DFT results

[r2SCAN meta-GGA] P-substituted SnO₂ (P42/mnm, Sn-site dopant fraction x = 4.17%, N_P = 1.1×10²¹ cm⁻³), periodic neutral impurities, r2SCAN lattice of the undoped host, spin-orbit coupling neglected (remark: not checked against measurements): doping-induced shift of the lowest sublevel of the split valence band edge = -0.308 eV, spectral weight of the lowest VBM-derived level = 10 %, doping-induced shift of the second-lowest VBM-derived level = 0.108 eV, spectral weight of the second-lowest sublevel of the split valence band edge = 86 %